Q: What does DFT-r2SCAN give for TbFe2Ge2 in I4/mmm?
A: The DOS(EF) is 0.32 per eV per atom.

Task: estimate the r²SCAN+rVV10 result for trigonal I6InScSn in P312.
Answer: principal component of the electric field gradient at the scandium site -0.21 ×10²¹ V/m², Sc quadrupolar asymmetry parameter ηQ 0.00, size of the Sc NMR quadrupolar coupling CQ 1.10 MHz, maximum scandium nuclear quadrupole resonance (NQR) frequency 0.235 MHz, principal component of the electric field gradient at the indium site -0.093 ×10²¹ V/m² and In quadrupolar asymmetry parameter ηQ 0.00

Task: estimate the r²SCAN+U result for orthorhombic Mn2O5P in Pnma.
Answer: elastic stiffness C44 65.9 GPa, elastic stiffness C55 39.5 GPa and elastic stiffness C66 34.5 GPa

Task: estimate the DFT-HSE06 result for orthorhombic BeKLuSe3 in Cmcm.
Answer: calculated band gap 2.9 eV

Q: What does DFT-r2SCAN give for monoclinic Gd2LiO6Os in P2_1/c?
A: The magnetic moment per atom is 0.0 μ_B/atom.

Task: estimate the DFT-r2SCAN result for Ba2Au7Bi in P-4m2.
Answer: average net Bader charge per Ba atom 1.41 e, average net Bader charge per Au atom -0.45 e and average net Bader charge per Bi atom 0.34 e

Q: What does DFT-r2SCAN give for monoclinic GePt5Sc6 in P2/m?
A: The elastic stiffness C44 is 54.3 GPa, the elastic stiffness C55 is 27.9 GPa, the elastic stiffness C66 is 38.0 GPa, the elastic stiffness C15 is -6.7 GPa, the elastic stiffness C25 is 5.5 GPa and the elastic stiffness C35 is 6.3 GPa.

Task: estimate the DFT-r2SCAN result for tetragonal GeNbO6Sc in P4_2nm.
Answer: electron DOS effective mass 1.7 m₀, CB effective density of states at 300 K 5.7e+19 cm⁻³, energy difference between the first and second conduction bands 0.81 eV, mh 1.9 m₀, hole density-of-states effective mass 1.9 m₀ and valence band effective density of states Nv at 300 K 6.7e+19 cm⁻³

Q: What does DFT-r2SCAN give for orthorhombic Ag5Ba6Zn in Cmmm?
A: The imaginary part of the interband dielectric function at 0.5 eV is 22, the imaginary part of the interband dielectric function at 0.75 eV is 6.6, the imaginary part of the interband dielectric function at 1 eV is 5.0, the imaginary part of the interband dielectric function at 1.25 eV is 8.0, the imaginary part of the interband dielectric function at 1.5 eV is 7.6 and the imaginary part of the interband dielectric function at 2 eV is 5.0.

Q: What does DFT-r2SCAN give for recoil-free γ-ray resonance absorption by europium-151 in hexagonal EuKO9P3 in P-6c2?
A: The Eu isomer shift relative to EuF3 is -14.6 mm/s, the quadrupole coupling eQV_zz at the Eu site is 0.56 mm/s, the principal component of the electric field gradient at the europium site is 0.44 ×10²¹ V/m² and the Eu quadrupolar asymmetry parameter ηQ is 0.00.

Q: What does DFT-r2SCAN give for Pd2GaSb in P21/c?
A: The E_f is -0.5 eV atom⁻¹.

Q: What does DFT-r2SCAN give for tetragonal CuMgSi in P4/nmm?
A: The elastic stiffness C11 is 157 GPa, the elastic stiffness C12 is 40.6 GPa, the elastic stiffness C13 is 67.2 GPa, the elastic stiffness C33 is 159 GPa, the elastic stiffness C44 is 48.7 GPa and the elastic stiffness C66 is 42.1 GPa.